DFT results

HISS + one-dimensional multiphonon theory with HSE06 coupling gives Ga on Si's site in 3C-SiC in F-43m (net spin 1 μB at charge 0 and 0 μB at charge -1) (remark: from an extrapolated curve; near or past the s-wave limit, so it only shows fast capture; such values missed their lab check badly, and real capture can be far faster) a hole trapping cross-section at 300 K, direct multiphonon mechanism, trap charge -1 before capture of 1.2e-12 cm².
HISS + one-dimensional multiphonon theory with HSE06 coupling gives substitutional Cu on the Ti site (Cu_Ti) in rutile TiO2 in P42/mnm (net magnetization 1 μB (q = -2), 0 μB (q = -3)) (remark: the carrier changes its orbital on the way; depends on the cell's size; other routes probably dominate; such values missed their lab check badly, and real capture can be far faster) a direct nonradiative multiphonon electron capture cross section at T = 300 K, initial charge state -2 of 1.3e-17 cm².
r2SCAN + one-dimensional multiphonon theory with HSE06 coupling gives interstitial Pt in alpha-Al2O3 in R-3c (net spin 1 μB at charge -1 and 0 μB at charge -2, in a metastable form at charge -2) (remark: one charge is never the lowest (negative U); depends on where the coupling is taken; such values missed their lab check badly, and real capture can be far faster) a direct nonradiative multiphonon electron capture cross section at T = 300 K, initial charge state -1 of 5.4e-16 cm².
r2SCAN + one-dimensional multiphonon theory with HSE06 coupling predicts that a F–Al defect pair (F_i–Al_Si) in alpha-quartz SiO2 in P3221 (net magnetization 1 μB (q = -1), 0 μB (q = -2)) (remark: it has rearranged away from the named sites; the pair isn't bound at some charges; the repulsion is overstated; such values missed their lab check badly, and real capture can be far faster) has a direct nonradiative multiphonon electron capture cross section at T = 300 K, initial charge state -1 of 1.5e-24 cm².
HISS + one-dimensional multiphonon theory with HSE06 coupling predicts that C on O's site in wurtzite ZnO in P63mc (net spin 1 μB at charge +3 and 0 μB at charge +2, in a metastable form at charge +3) (remark: one charge is never the lowest (negative U); the repulsion is overstated; such values missed their lab check badly, and real capture can be far faster) has a hole trapping cross-section at 300 K, direct multiphonon mechanism, trap charge +2 before capture of 5.4e-21 cm².
DD-r2SCAN + one-dimensional multiphonon theory with HSE06 coupling gives a H–F defect pair (H_i–F_O) in ordered Hf0.5Zr0.5O2 in Pc (O site, CN = 1 Hf + 2 Zr, ⟨d⟩ = 2.11 Å, M = 0 μB (q = +2) and 1 μB (q = +1)) (remark: one charge is never the lowest (negative U); the pair isn't bound at some charges; from an extrapolated curve; near or past the s-wave limit, so it only shows fast capture; such values missed their lab check badly, and real capture can be far faster) a direct nonradiative multiphonon electron capture cross section at T = 300 K, initial charge state +2 of 7.8e-13 cm².
HISS + one-dimensional multiphonon theory with HSE06 coupling gives substitutional Ag on the Mg site (Ag_Mg) in MgO (net magnetization 1 μB (q = 0), 0 μB (q = -1)) (remark: from an extrapolated curve; other routes probably dominate; depends on where the coupling is taken; such values missed their lab check badly, and real capture can be far faster) a hole trapping cross-section at 300 K, direct multiphonon mechanism, trap charge -1 before capture of 4.2e-23 cm².
DD-r2SCAN + one-dimensional multiphonon theory with HSE06 coupling gives substitutional Mo on the In site (Mo_In) in InP (net magnetization 2 μB (q = +1), 1 μB (q = 0)) (remark: other routes probably dominate; such values missed their lab check badly, and real capture can be far faster) a direct nonradiative multiphonon electron capture cross section at T = 300 K, initial charge state +1 of 2.8e-21 cm².
HISS + one-dimensional multiphonon theory with HSE06 coupling predicts that a N–Al defect pair (N_Ge–Al_Ge) in Ge (net magnetization 1 μB (q = -1), 0 μB (q = -2)) (remark: one charge is never the lowest (negative U); such values missed their lab check badly, and real capture can be far faster) has a direct nonradiative multiphonon electron capture cross section at T = 300 K, initial charge state -1 of 6.7e-15 cm².
HSE06 + one-dimensional multiphonon theory predicts that a Tc dopant on a Ga site in gallium arsenide (total spin moment of 1 μB in the +1 charge state and 0 μB in the 0 charge state) (remark: other routes probably dominate; such values missed their lab check badly, and real capture can be far faster) has a hole trapping cross-section at 300 K, direct multiphonon mechanism, trap charge 0 before capture of 1.1e-17 cm², a hole trapping cross-section at 150 K, direct multiphonon mechanism, trap charge 0 before capture of 1.4e-17 cm², a hole trapping cross-section at 450 K, direct multiphonon mechanism, trap charge 0 before capture of 9.4e-18 cm², a direct multiphonon hole capture coefficient at 300 K for the defect in charge state 0 of 1.7e-10 cm³/s and an activation energy of the hole capture cross section near 300 K for charge state 0 of -0.01 eV.
HSE06 + one-dimensional multiphonon theory gives substitutional vanadium on the Zr site in monoclinic ZrO2 in P21/c (net magnetization 0 μB (q = +1), 1 μB (q = 0)) (remark: from an extrapolated curve; other routes probably dominate; such values missed their lab check badly, and real capture can be far faster) a direct nonradiative multiphonon electron capture cross section at T = 300 K, initial charge state +1 of 2.3e-24 cm², a direct nonradiative multiphonon electron capture cross section at T = 450 K, initial charge state +1 of 2.4e-23 cm², an electron capture coefficient Cn at 300 K by direct multiphonon capture, initial charge state +1 of 1.5e-17 cm³/s and a local Arrhenius activation energy of the electron-capture cross-section σn at about 300 K, trap charge +1 before capture of 0.12 eV.
HSE06 + one-dimensional multiphonon theory predicts that the N self-interstitial (N_i) in zincblende BN (net magnetization 2 μB (q = +1), 1 μB (q = 0)) (remark: such values missed their lab check badly, and real capture can be far faster) has a hole trapping cross-section at 300 K, direct multiphonon mechanism, trap charge 0 before capture of 1.9e-17 cm², a hole trapping cross-section at 150 K, direct multiphonon mechanism, trap charge 0 before capture of 2.5e-17 cm², a hole trapping cross-section at 450 K, direct multiphonon mechanism, trap charge 0 before capture of 1.9e-17 cm², a direct multiphonon hole capture coefficient at 300 K for the defect in charge state 0 of 2.2e-10 cm³/s and an activation energy of the hole capture cross section near 300 K for charge state 0 of 0.00 eV.
HSE06 + one-dimensional multiphonon theory gives a H–N defect pair (H_i–N_O) in bixbyite In2O3 (net spin moment: 1 μB for charge +1, 0 μB for charge 0, metastable defect configuration for charge 0) (remark: one charge is never the lowest (negative U); the host also self-traps holes; such values missed their lab check badly, and real capture can be far faster) a hole trapping cross-section at 300 K, direct multiphonon mechanism, trap charge 0 before capture of 4.6e-17 cm², a hole trapping cross-section at 150 K, direct multiphonon mechanism, trap charge 0 before capture of 3.5e-17 cm², a hole trapping cross-section at 450 K, direct multiphonon mechanism, trap charge 0 before capture of 6.8e-17 cm², a direct multiphonon hole capture coefficient at 300 K for the defect in charge state 0 of 2.4e-10 cm³/s and an activation energy of the hole capture cross section near 300 K for charge state 0 of 0.02 eV.
HISS + one-dimensional multiphonon theory with HSE06 coupling predicts that an Al vacancy defect (Vac_Al) in AlAs (net magnetization 2 μB (q = -1), 1 μB (q = -2)) (remark: the spin is unsure; from an extrapolated curve; such values missed their lab check badly, and real capture can be far faster) has a direct nonradiative multiphonon electron capture cross section at T = 300 K, initial charge state -1 of 2.3e-22 cm².
HSE06 + one-dimensional multiphonon theory predicts that an Al–Al defect pair (Al_Hf–Al_Hf) in monoclinic HfO2 in P21/c (net spin moment: 1 μB for charge -1, 0 μB for charge -2, metastable defect configuration for charge -1) (remark: one charge is never the lowest (negative U); the host also self-traps holes; from an extrapolated curve; other routes probably dominate; such values missed their lab check badly, and real capture can be far faster) has a hole trapping cross-section at 300 K, direct multiphonon mechanism, trap charge -2 before capture of 9.8e-16 cm², a hole trapping cross-section at 150 K, direct multiphonon mechanism, trap charge -2 before capture of 2.2e-15 cm², a hole trapping cross-section at 450 K, direct multiphonon mechanism, trap charge -2 before capture of 5.8e-16 cm², a direct multiphonon hole capture coefficient at 300 K for the defect in charge state -2 of 6.5e-09 cm³/s and an activation energy of the hole capture cross section near 300 K for charge state -2 of -0.03 eV.
DD-r2SCAN + one-dimensional multiphonon theory with HSE06 coupling gives a vacancy–Li defect pair (Vac_O–Li_Ga) in monoclinic Ga2O3 (6 O around the Ga site (mean 2.00 Å) and 3 Ga around the O site (mean 1.87 Å), M = 1 μ_B for charge -1, 0 μ_B for charge -2, charge -1 in its metastable form) (remark: one charge is never the lowest (negative U); the host also self-traps holes; other routes probably dominate; such values missed their lab check badly, and real capture can be far faster) a hole trapping cross-section at 300 K, direct multiphonon mechanism, trap charge -2 before capture of 1.8e-22 cm².